Calculated properties

Q: What does r²SCAN give for trigonal BiIn$_{4}$ (P$\bar{3}$m1) (remark: doubtful: differences from other cells or methods may come from unequal k-meshes, smearings or other settings)?
A: The electronic DOS in a window of about ±0.4 eV centered on the Fermi energy is 0.441 states/eV per atom.

Q: What does PBEsol give for hexagonal AuB$_{2}$ (P6/mmm)?
A: The electronic DOS in a window of about ±0.4 eV centered on the Fermi energy is 0.335 states/eV per atom.

Q: What does HSE06 give for tetragonal PtNiTi$_{4}$ (P4/nmm) (superlattice, 2/2 stacking)?
A: The electronic DOS in a window of about ±0.4 eV centered on the Fermi energy is 0.508 states/eV per atom.

Task: estimate the HSE06 result for CsCl-type AlIr.
Answer: electronic DOS in a window of about ±0.4 eV centered on the Fermi energy 0.207 states/eV per atom

Task: estimate the LDA result for tetragonal MnW$_{2}$Ti (P4/nmm).
Answer: electronic DOS in a window of about ±0.4 eV centered on the Fermi energy 0.612 states/eV per atom

Task: estimate the PBEsol result for rhombohedral RuCo$_{3}$Ta$_{2}$ (R$\bar{3}$m).
Answer: electronic DOS in a window of about ±0.4 eV centered on the Fermi energy 1.387 states/eV per atom, spin polarization near E$_{F}$ -2.51 % and largest local magnetic moment (spin contribution) 0.136 μ_B

Q: What does rev-vdW-DF2 give for rhombohedral NbS$_{2}$ (niobium disulfide) (R$\bar{3}$m)?
A: The electronic DOS in a window of about ±0.4 eV centered on the Fermi energy is 0.516 states/eV per atom.

Task: estimate the PBEsol result for orthorhombic GaAlHgNi$_{3}$ (Pmmm) (superlattice, 2/2 stacking).
Answer: electronic DOS in a window of about ±0.4 eV centered on the Fermi energy 0.482 states/eV per atom

Task: estimate the PBEsol result for orthorhombic Nb$_{2}$TaSiGe (Cmmm) (superlattice, 2/2 stacking).
Answer: electronic DOS in a window of about ±0.4 eV centered on the Fermi energy 0.546 states/eV per atom

Task: estimate the r²SCAN result for MnFeCo2Ge2 (P21/c) (2 + 2 superlattice).
Answer: electronic DOS in a window of about ±0.4 eV centered on the Fermi energy 0.534 states/eV per atom, spin polarization near E$_{F}$ -33.21 % and largest local magnetic moment (spin contribution) 3.567 μ_B

Task: estimate the PBEsol result for tetragonal MnV$_{2}$Zr (P4/mmm).
Answer: electronic DOS in a window of about ±0.4 eV centered on the Fermi energy 1.057 states/eV per atom

Q: What does r²SCAN give for Mn6O (P-31m)?
A: The electronic DOS in a window of about ±0.4 eV centered on the Fermi energy is 1.049 states/eV per atom.

Task: estimate the PBEsol result for monoclinic Pb$_{3}$In$_{3}$Ir$_{4}$ (P2/m) (superlattice, 1/1 stacking).
Answer: electronic DOS in a window of about ±0.4 eV centered on the Fermi energy 0.444 states/eV per atom, arithmetic mean of the Voigt and Reuss shear moduli 35.95 GPa, Young's modulus (Voigt–Reuss–Hill average) 98.83 GPa, ν$_{H}$ 0.375, longitudinal wave speed c$_{L}$ in a polycrystal 3.566 km s⁻¹ and speed of sound (shear waves, polycrystal) 1.596 km s⁻¹

Task: estimate the MGGAC result for trigonal VHfSe$_{4}$ (P$\bar{3}$m1) (superlattice, 2/2 stacking).
Answer: electronic DOS in a window of about ±0.4 eV centered on the Fermi energy 0.343 states/eV per atom, spin polarization near E$_{F}$ 72.15 % and largest local magnetic moment (spin contribution) 1.515 μ_B

Q: What does r²SCAN give for orthorhombic AlPd$_{2}$Sr (Pmmn)?
A: The electronic DOS in a window of about ±0.4 eV centered on the Fermi energy is 0.349 states/eV per atom.

Task: estimate the optB86b-vdW result for Sc4Ru2LiCu (P4/mmm, #123) ((1,1) superlattice).
Answer: electronic DOS in a window of about ±0.4 eV centered on the Fermi energy 0.601 states/eV per atom

Q: What does PBEsol give for monoclinic In$_{2}$CaSrBaSb$_{4}$ (Cm) (superlattice, 1/1 stacking)?
A: The electronic DOS in a window of about ±0.4 eV centered on the Fermi energy is 0.265 states/eV per atom.

Task: estimate the PBEsol result for orthorhombic MoTi (Pmma) (superlattice, 2/2 stacking).
Answer: electronic DOS in a window of about ±0.4 eV centered on the Fermi energy 1.303 states/eV per atom

Q: What does HISS give for orthorhombic TaZrSiGe$_{3}$ (Pmm2) (superlattice, 1/1 stacking)?
A: The electronic DOS in a window of about ±0.4 eV centered on the Fermi energy is 0.317 states/eV per atom.

Q: What does MS1 give for tetragonal Zr$_{6}$PbCd (P4/mmm) (superlattice, 1/1 stacking)?
A: The electronic DOS in a window of about ±0.4 eV centered on the Fermi energy is 0.956 states/eV per atom.

Q: What does PBEsol give for monoclinic Sb$_{3}$TeS (P2/c) (superlattice, 2/2 stacking)?
A: The electronic DOS in a window of about ±0.4 eV centered on the Fermi energy is 0.426 states/eV per atom.

Task: estimate the HSE06 result for orthorhombic NiCuNb (Pma2) (superlattice, 2/2 stacking).
Answer: electronic DOS in a window of about ±0.4 eV centered on the Fermi energy 0.958 states/eV per atom

Task: estimate the HSE06 result for CoIrNiPtCu6 (Pm) (1 + 1 superlattice).
Answer: electronic DOS in a window of about ±0.4 eV centered on the Fermi energy 0.323 states/eV per atom, spin polarization near E$_{F}$ -16.74 % and largest local magnetic moment (spin contribution) 2.262 μ_B

Task: estimate the r²SCAN result for orthorhombic ZnMgSrBaN (Pmm2) (superlattice, 2/2 stacking).
Answer: electronic DOS in a window of about ±0.4 eV centered on the Fermi energy 0.621 states/eV per atom